DFT results

Mo4GaS8 (space group F-43m), W substituting for Mo, 25% W
functional: PBEsol+DMFT
largest lasting moment of a d shell in the paramagnet: 0.238 μB
largest instantaneous moment of a d shell: 1.697 μB

V6CrRu5 (space group Immm)
functional: PBEsol+DMFT
largest lasting moment of a d shell in the paramagnet: 0.288 μB
largest instantaneous moment of a d shell: 1.894 μB
mass enhancement of the quasiparticles: 1.287

NbFe2 (space group Fd-3m), neutral Nb vacancy, 24-atom cell
functional: PBEsol+DMFT
largest lasting moment of a d shell in the paramagnet: 1.061 μB
largest instantaneous moment of a d shell: 2.095 μB

HfZrMnFe (space group F-43m)
functional: PBEsol+DMFT
largest lasting moment of a d shell in the paramagnet: 0.488 μB
largest instantaneous moment of a d shell: 1.884 μB

Ti3Sb (space group Pm-3m), (111) slab, film thickness 4.7 Å
functional: PBEsol+DMFT
largest lasting moment of a d shell in the paramagnet: 0.336 μB
largest instantaneous moment of a d shell: 1.721 μB
mass enhancement of the quasiparticles: 1.323

RbFe2Te3 (space group C222_1)
functional: PBEsol+DMFT
largest lasting moment of a d shell in the paramagnet: 2.487 μB
largest instantaneous moment of a d shell: 2.746 μB

CrMnSb2O8 (space group Cmmm), neutral Cr-on-Sb antisite, 24-atom cell
functional: PBEsol+DMFT
remark: not the ground state
largest lasting moment of a d shell in the paramagnet: 3.009 μB
largest instantaneous moment of a d shell: 3.161 μB

V4W5 (space group I4/mmm), (110) slab, film thickness 13.0 Å
functional: PBEsol+DMFT
largest lasting moment of a d shell in the paramagnet: 0.299 μB
largest instantaneous moment of a d shell: 1.887 μB
mass enhancement of the quasiparticles: 1.133

AgCo2GaF8 (space group Cmmm)
functional: PBEsol+DMFT
remark: not the ground state
largest lasting moment of a d shell in the paramagnet: 2.956 μB
largest instantaneous moment of a d shell: 2.964 μB

KMnF4 (space group P2_1/c)
functional: PBEsol+DMFT
largest lasting moment of a d shell in the paramagnet: 3.926 μB
largest instantaneous moment of a d shell: 3.977 μB

AlB2-type MnB2 (space group P6/mmm), S substituting for B, 1 in 16
functional: PBEsol+DMFT
largest lasting moment of a d shell in the paramagnet: 2.301 μB
largest instantaneous moment of a d shell: 2.870 μB

pseudobrookite-type Al2TiO5, substitutional nickel on the aluminum site (NiAl), x_Ni = 12.5%
functional: PBEsol+DMFT
remark: doubtful: the result may owe much to the strain of another method's geometry
largest lasting moment of a d shell in the paramagnet: 2.681 μB
largest instantaneous moment of a d shell: 2.731 μB

CoPt2Ni4, (100)-oriented slab, ~8 Å thick, indexed on the ordered crystal's axes, outermost Pt replaced by Au
functional: PBEsol+DMFT
largest lasting moment of a d shell in the paramagnet: 1.677 μB
largest instantaneous moment of a d shell: 1.896 μB

Y2TaNbSi2 (space group P-4m2), neutral missing yttrium atom (VY), periodic cell with 24 atoms
functional: PBEsol+DMFT
largest lasting moment of a d shell in the paramagnet: 0.095 μB
largest instantaneous moment of a d shell: 1.711 μB

FeCo7Pd4 (space group P3m1)
functional: PBEsol+DMFT
largest lasting moment of a d shell in the paramagnet: 1.723 μB
largest instantaneous moment of a d shell: 2.390 μB

Fe3CoP4 (space group Pm)
functional: PBEsol+DMFT
largest lasting moment of a d shell in the paramagnet: 0.299 μB
largest instantaneous moment of a d shell: 1.630 μB

NiCuIn3 (space group P3m1)
functional: PBEsol+DMFT
largest lasting moment of a d shell in the paramagnet: 0.026 μB
largest instantaneous moment of a d shell: 0.933 μB

Y4Ru2Ag (space group R-3m), (10-11) slab, film thickness 8.2 Å
functional: PBEsol+DMFT
largest lasting moment of a d shell in the paramagnet: 0.042 μB
largest instantaneous moment of a d shell: 1.457 μB
mass enhancement of the quasiparticles: 1.037

LaNi2GeN (space group C2/c)
functional: PBEsol+DMFT
largest lasting moment of a d shell in the paramagnet: 0.080 μB
largest instantaneous moment of a d shell: 1.057 μB

MoSi7C8 (space group P3m1), substitutional germanium on the silicon site (GeSi) (site 3 of 7), x_Ge = 14.3%
functional: PBEsol+DMFT
largest lasting moment of a d shell in the paramagnet: 0.124 μB
largest instantaneous moment of a d shell: 1.745 μB

Rb2VSe5 (space group C2), (001) slab, film thickness 14.8 Å
functional: PBEsol+DMFT
remark: not the ground state
largest lasting moment of a d shell in the paramagnet: 0.051 μB
largest instantaneous moment of a d shell: 1.754 μB
mass enhancement of the quasiparticles: 1.007

TcBr3 (space group Pmmn)
functional: PBEsol+DMFT
largest lasting moment of a d shell in the paramagnet: 1.072 μB
largest instantaneous moment of a d shell: 1.795 μB

ScHfRhCo (space group F-43m)
functional: PBEsol+DMFT
largest lasting moment of a d shell in the paramagnet: 0.484 μB
largest instantaneous moment of a d shell: 1.486 μB

TiCrAs (space group P-62m)
functional: PBEsol+DMFT
largest lasting moment of a d shell in the paramagnet: 0.329 μB
largest instantaneous moment of a d shell: 1.984 μB

Fe6PdPt (space group P4/mmm)
functional: PBEsol+DMFT
largest lasting moment of a d shell in the paramagnet: 2.060 μB
largest instantaneous moment of a d shell: 2.527 μB

TiTaV2O6 (space group R3)
functional: PBEsol+DMFT
largest lasting moment of a d shell in the paramagnet: 2.667 μB
largest instantaneous moment of a d shell: 2.829 μB

Fe2Co3 (space group I4/mmm), substitutional iridium on the cobalt site (IrCo) (8-fold site), substitution level 1/15
functional: PBEsol+DMFT
largest lasting moment of a d shell in the paramagnet: 2.289 μB
largest instantaneous moment of a d shell: 2.612 μB

Sc2MnAgC (space group P4/mmm)
functional: PBEsol+DMFT
remark: not the ground state
largest lasting moment of a d shell in the paramagnet: 2.668 μB
largest instantaneous moment of a d shell: 3.052 μB

MnV2B4 (space group Imm2)
functional: PBEsol+DMFT
largest lasting moment of a d shell in the paramagnet: 1.562 μB
largest instantaneous moment of a d shell: 2.347 μB

D022 VAl3 (space group I4/mmm)
functional: PBEsol+DMFT
largest lasting moment of a d shell in the paramagnet: 0.130 μB
largest instantaneous moment of a d shell: 1.845 μB

Ba2FeGe2O7 (space group P-421m)
functional: PBEsol+DMFT
largest lasting moment of a d shell in the paramagnet: 3.848 μB
largest instantaneous moment of a d shell: 3.868 μB

YCrPt6 (space group P4/mmm), Au substituting for Pt (next to 8 Pt and 4 Y), 1 in 24
functional: PBEsol+DMFT
largest lasting moment of a d shell in the paramagnet: 3.815 μB
largest instantaneous moment of a d shell: 3.996 μB